First-principles data

Formula & Space group & System & Method & Density of states within about 0.2 eV of the Fermi level [states/eV per atom] \\
\hline
AlAu2La2 & P4/mbm, tetragonal & (100) slab, film thickness 11.8 Å & r2SCAN+D3(BJ)+SOC & 0.667 \\
Nb2Ta & I4/mmm, tetragonal & (001) slab, film thickness 19.7 Å & DFT-r2SCAN & 1.173 \\